DFT results

delafossite silver indium oxide (#166), Zr replacing In, on 1 of 7 sublattice sites; HSE06; computed widest gap near the Fermi level: 1.649 eV; computed gap between filled and empty levels: 0.000 eV [experiment: undoped AgInO2 (α, delafossite, R-3m): band gap = 1.9 eV]